Simulation summary

PET-OMat-S (machine-learned potential) gives monoclinic In2Al3Ga3As8 (space group #5) a longitudinal sound velocity v_l (polycrystalline) of 4.737 km/s, a transverse elastic wave velocity in the polycrystal of 2.698 km/s and a Debye temperature from elastic constants of 304.9 K.